{"formula": "Pb2HfZrO6", "sg": "R3m", "xc": "DFT (PBEsol)", "ΔHf [eV atom⁻¹]": -2.60}
{"formula": "HfTiVN3", "sg": "Imm2, #44", "case": "(010) surface, 8.7 Å film", "xc": "DFT (r2SCAN)", "remark": "doubtful", "maximum local spin moment [Bohr magnetons]": 1.840}